Calculated properties

Compound & System & Functional & Remark & ¹⁷O quadrupole coupling constant (C_Q) [MHz] & Electric-field-gradient (EFG) asymmetry η \\
\hline
a-InGaZnO$_4$ cooled at a rate of 270 × 10¹² K/s & O atom (bonded to 2 Ga and 1 Zn; 2.74 Å from the defect) at an O vacancy holding two H (charge +2; as one H on metal and a hydroxyl; the missing O was bonded to 2 Ga and 1 Zn; nearest metals Ga at 1.8 Å, Zn at 1.9 Å, Ga at 2.4 Å, In at 2.8 Å and Zn at 3.6 Å) & r²SCAN & such values missed their lab check; a learned potential made the glass; includes a lasting rearrangement of the glass & -5.17 & 0.70 \\